{"formula": "antipolar Pbca phase of HfO₂", "case": "polar-phase (001) in-plane lattice, ε∥ = +1%, this phase in its lowest-energy epitaxial orientation", "xc": "DFT-PBEsol", "remark": "not checked against measurements", "smallest of the three pseudocubic lattice parameters [Å]": 4.955, "middle pseudocubic lattice parameter [Å]": 5.068, "longest pseudocubic lattice parameter [Å]": 5.281}
{"formula": "ferroelectric LiNbO3", "sg": "R3c", "case": "Al on Li's site", "xc": "DFT-HSE06", "Al–O nearest-neighbour bond length for charge +2 [Å]": 1.91, "Δr(Al) from the lattice site, q = +2 [Å]": 0.19, "Al–O nearest-neighbour bond length for charge +1 [Å]": 1.91, "Δr(Al) from the lattice site, q = +1 [Å]": 0.20}